ordered Cd0.5Hg0.5Te in Pmn21, #31 was studied in DFT-PBEsol, where its energy of mixing from CdTe and HgTe in the P42/mnm structure equals 4.436 meV/atom.